Computed values

tetragonal (P42/nmc) Hf0.5Zr0.5O2:Tb with Tb at a cation-site fraction of 6.25% and compensating V_O at an O-site fraction of 1.56%, fully relaxed, single Hf15Zr15Tb2O63 SQS
functional: HSE
remark: not checked against measurements; 4f levels left out
computed band gap E_g (counting any defect levels): 5.8 eV

rock salt Al0.75Sc0.25N with Mg on 8.33% of the cation sites and Zr on 8.33% of the cation sites, stress-free, one quasi-random Al28Sc12Zr4Mg4N48 cell
functional: HSE06 on r²SCAN+rVV10 geometries
remark: this method missed its lab check
computed band gap E_g (counting any defect levels): 2.2 eV

rock salt ZnO with Ga on 4.17% of the cation sites and compensating vacancies on 2.08% of the cation sites, stress-free, one quasi-random Zn45Ga2O48 cell
functional: r²SCAN+rVV10
remark: the same calculation in HSE06 missed its lab check
computed band gap E_g (counting any defect levels): 1.6 eV

wurtzite-structure AlN containing 25 at.% magnesium and 25 at.% tin relative to total cations, zero stress, single Al24Mg12Sn12N48 SQS, homogeneous polarization switching via the nonpolar h-BN-like phase
functional: HSE06 on r²SCAN+rVV10 geometries
computed band gap E_g (at the transition state): 1.9 eV

tetragonal (P42/nmc) ZrO2:Nd with Nd at a cation-site fraction of 6.25% and compensating V_O at an O-site fraction of 1.56%, +2% biaxial strain relative to the polar phase's (111) plane, lowest-energy orientation for this phase, one Zr30Nd2O63 SQS cell
functional: r²SCAN+rVV10
remark: not checked against measurements; the tetragonal cell is distorted, and is tetragonal only on average; 4f levels left out
computed band gap E_g (counting any defect levels): 4.3 eV

polar orthorhombic (Pca21) HfO2 with Sc on 6.25% of the cation sites and compensating vacancies on 1.56% of the O sites, (111) film, biaxial strain ε = 0%, one quasi-random cation arrangement in a Hf30Sc2O63 cell
functional: LDA
remark: not checked against measurements
computed band gap E_g (counting any defect levels): 3.5 eV

In-substituted wurtzite ZnO (cation-site fraction 12.5%) with compensating cation vacancies (cation-site fraction 6.25%), fully relaxed, single Zn39In6O48 SQS
functional: HSE06 on r²SCAN+rVV10 geometries
remark: this method missed its lab check
computed band gap E_g (counting any defect levels): 2.2 eV

perovskite KTaO3 with 1 K replaced by Na in a supercell of 8 formula units, stress-free, space group Pm-3m
functional: HSE06 on r²SCAN+rVV10 geometries
remark: not checked against measurements
computed band gap E_g: 3.6 eV

perovskite-type BaTiO3 in which neodymium replaces 3 of the barium atoms and aluminum replaces 3 of the titanium atoms in 8 formula units, space group P1, single quasi-random configuration, relaxed stress-free cell
functional: DD-PBE0 on r²SCAN+rVV10 geometries
remark: not checked against measurements; 4f levels left out
computed band gap E_g: 3.4 eV

rocksalt-structured AlN with substitutional Nd at a cation fraction of 4.17%, fully relaxed, single Al46Nd2N48 SQS
functional: LDA
remark: the same calculation in HSE06 missed its lab check; 4f levels left out
computed band gap E_g (counting any defect levels): 3.7 eV

polar orthorhombic (Pca21) Hf0.5Zr0.5O2 with Se on 1.56% of the anion sites, stress-free, one quasi-random Hf16Zr16O63Se cell, uniform polarization reversal with the polar and spacer layers swapping roles
functional: HSE06 on r²SCAN+rVV10 geometries
remark: another path to the same state is lower
computed band gap E_g (at the transition state): 4.8 eV

polar orthorhombic (Pca21) ZrO2 with Y on 6.25% of the cation sites and H on 3.12% of the anion sites, stress-free, one quasi-random Zr30Y2O62H2 cell
functional: r²SCAN
remark: not checked against measurements
computed band gap E_g (counting any defect levels): 4.4 eV

Pca2₁ ZrO2 with La on 6.25% and Ta on 6.25% of the cation sites, ε = -2% (biaxial), (001) film, Zr28La2Ta2O64 SQS supercell, uniform P reversal, spacer and polar layers trading places
functional: HSE06 on r²SCAN+rVV10 geometries
computed band gap E_g (at the transition state): 5.4 eV

polar orthorhombic Hf0.5Zr0.5O2 with Ti substituting for 12.5% of the cations, 0% biaxial strain relative to the polar phase's (111) plane, lowest-energy orientation for this phase, one Hf14Zr14Ti4O64 SQS cell
functional: LDA
remark: not checked against measurements
computed band gap E_g (counting any defect levels): 3.0 eV

Tm-substituted Pbca ZrO2 (antipolar orthorhombic), Tm/(all cations) = 12.5%, compensating O vacancy site fraction = 3.12%, fully relaxed, single Zr28Tm4O62 SQS
functional: r²SCAN+rVV10
remark: not checked against measurements; 4f levels left out
computed band gap E_g (counting any defect levels): 4.2 eV

polar orthorhombic (Pca21) Hf0.5Zr0.5O2 with Ba on 3.12% of the cation sites and compensating vacancies on 1.56% of the O sites, uniform cation-plane-crossing switching path through Pbcm (oxygen crosses), (001) film, ε_biax = +2%, one quasirandom Zr16Hf15BaO63 cell
functional: HSE06 on r²SCAN+rVV10 geometries
computed band gap E_g (at the transition state): 4.7 eV

perovskite (CaTiO3)_8 cell with Ga occupying 1 and Ta occupying 1 of the Ti positions, lowest-energy configuration found, zero stress, space group P1
functional: LDA
remark: not checked against measurements
computed band gap E_g: 2.4 eV

perovskite (CaTiO3)_8 cell with La occupying 1 and Li occupying 1 of the Ca positions, lowest in energy of the configurations tested, no applied stress, space group Pm
functional: DD-PBE0 on r²SCAN+rVV10 geometries
remark: not checked against measurements
computed band gap E_g: 4.0 eV

wurtzite ZnO with 25% Co on the cation sublattice, fully relaxed, single Zn36Co12O48 SQS
functional: HSE
remark: this method missed its lab check; an electronic state is unsure
computed band gap E_g (counting any defect levels): 1.9 eV

polar orthorhombic (Pca21) HfO2 with La on 6.25% of the cation sites and compensating vacancies on 1.56% of the O sites, -2% biaxial strain relative to the polar phase's (111) plane, lowest-energy orientation for this phase, one Hf30La2O63 SQS cell
functional: HSE06 on r²SCAN+rVV10 geometries
remark: not checked against measurements
computed band gap E_g (counting any defect levels): 5.2 eV

zinc blende ZnO with Ca on 41.7% of the cation sites, stress-free, one quasi-random Zn28Ca20O48 cell
functional: HSE06 on r²SCAN+rVV10 geometries
remark: this method missed its lab check
computed band gap E_g (counting any defect levels): 3.5 eV

wurtzite-structure GaN containing 4.17 at.% lithium and 4.17 at.% phosphorus relative to total cations, zero stress, single Ga44Li2P2N48 SQS, homogeneous polarization switching via the nonpolar h-BN-like phase
functional: HSE06 on r²SCAN+rVV10 geometries
computed band gap E_g (at the transition state): 2.5 eV

P42/nmc Hf0.5Zr0.5O2 containing 6.25 cation% Si and non-compensating O vacancies on 1.56% of the O sublattice, fully relaxed, single Hf15Zr15Si2O63 SQS
functional: r²SCAN+rVV10
remark: not checked against measurements; the tetragonal cell is distorted, and is tetragonal only on average
computed band gap E_g (counting any defect levels): 1.5 eV

Mg-substituted Pbca Hf0.5Zr0.5O2 (antipolar orthorhombic), Mg/(all cations) = 3.12%, compensating O vacancy site fraction = 1.56%, +3% biaxial strain relative to the polar phase's (001) plane, lowest-energy orientation for this phase, one Zr16Hf15MgO63 SQS cell
functional: HSE06 on r²SCAN+rVV10 geometries
remark: not checked against measurements
computed band gap E_g (counting any defect levels): 5.4 eV